Calculated properties

| formula | space group | case | method | remark | result |
|---|---|---|---|---|---|
| AlN | - | Hf_Al-Zn_Al, charge -1, spin 1/2, about Cs symmetry, nucleus: Zn with 4 N at 2.00 to 2.05 Å, part of the defect, 3.05 Å from the atom with the most spin | HSE06 | the sign means little, as η is near 1 | eQV_zz/h (⁶⁷Zn) -8.02 MHz; asymmetry parameter η 1 |
| beta-Ga₂O₃ | C2/m, no. 12 | Ca_Ga-Zn_Ga, charge -1, spin 1/2, on the Ga site with 4 O at a mean 1.84 Å and the Ga site with 6 O at a mean 2.00 Å, about C1 symmetry, nucleus: Zn with 4 O at 1.88 to 1.97 Å, part of the defect, 1.97 Å from the atom with the most spin | r²SCAN on HSE06 geometries | - | eQV_zz/h (⁶⁷Zn) 27.2 MHz; site spin magnetisation (Voronoi-cell integration) 0.017 electrons |